Crystal & Symmetry & Functional & Remark & Enthalpy of formation [eV per atom] \\
\hline
CoPtAg2Al4 & P4mm & vdW-DF-cx & doubtful: it includes the strain energy of another functional's geometry & -0.38 \\
IrCoGa2 & P4/mmm & MACE-MPA-0 (machine-learned potential) & - & -0.34 \\
ordered In0.5Ga0.5P0.25Sb0.75 & P3m1 & rVV10 & - & -0.05 \\
YZnIn & C2/m & PET-OMAD-S (machine-learned potential) & - & -0.50 \\